Nb₅CrW₄ (Cm, no. 8); HSE06 (remark: doubtful: it includes the strain energy of another functional's geometry); formation energy per atom: 0.09 eV per atom
Li₃In₂ (R-3m, no. 166), (10-11) slab, 7.8-Å-thick slab; r2SCAN; work function Φ: 3.25 eV
CuSeO₄ (P-1, no. 2), N(O) center (site 2 of 4), substituted fraction x = 1/24; LDA (remark: doubtful); total spin moment per cell: 0.992 μ_B; largest on-site spin moment: 0.536 μ_B
ScPt6Al (P4/mmm), Ag substituting for Pt (next to 4 Al and 8 Pt), 1 in 24; r2SCAN; lattice constant a: 3.955 Å; c lattice constant: 7.822 Å; avg. dopant–NN distance (12 neighbors): 2.783 Å; per-atom volume change ΔV/V_0: 0.412 %
MgZrAg (P4/nmm, no. 129), (100) slab, 11.5-Å-thick slab; PBEsol; E_surf: 1.44 J/m²
Zr₃Ti₂Al₃ (C2, no. 5); MACE-MPA-0 (machine-learned potential); V/N: 18.9 Å³/atom
PtGeS₄ (P2/m, no. 10); LDA (remark: doubtful: it relaxed to a cell whose proportions differ from the given one's by over 8%); V/N: 17.8 Å³/atom
FeRuAg₂O₈ (I-4, no. 82); PBEsol (remark: doubtful: the cell and its end members may not have kept one structure); enthalpy of mixing ΔH_mix from the I41/a end members RuAgO₄ and FeAgO₄: -11.14 meV per atom
CaMg₂Cu₂ (Cmc2₁, no. 36), (110) slab, 8.1-Å-thick slab; HLE17; work function Φ: 3.87 eV
Cd3ZnSe4 (I-42m); r2SCAN; elastic constant C44: 26.19 GPa; ν_H: 0.351; longitudinal wave velocity of the polycrystalline aggregate: 3.805 km s⁻¹; polycrystalline transverse sound velocity: 1.823 km s⁻¹; Debye temperature from elastic constants: 203.2 K
ScOBr (Pmmn, no. 59), two-dimensional structure, 2L; HSE06+D3(BJ); calculated band gap: 4.80 eV
Ca₅RhPd₄ (P4/mmm, no. 123), (110) slab, 5.0-Å-thick slab; r2SCAN+SOC (remark: doubtful: it includes the strain energy of another functional's geometry); E_surf: 0.82 J/m²
Pt₂Sn₅ (R-3m, no. 166), (10-11) slab, 3.9-Å-thick slab; r2SCAN; E_surf: 0.59 J/m²
CaNi₄Sb₂ (I4/mcm, no. 140), (101) slab, 13.5-Å-thick slab; r2SCAN; calculated band gap: 0.00 eV
ordered K₀.₅Na₀.₅TlBr₂ (P2/m, no. 10), Cd(Tl) center (site 1 of 2), substituted fraction x = 1/8; PBEsol; total spin moment per cell: 0.998 μ_B; largest on-site spin moment: 0.313 μ_B
GaAl2BP4 (P3m1); LDA; calculated max. energy gap near E_F: 0.802 eV; calculated occupied-unoccupied gap: 0.802 eV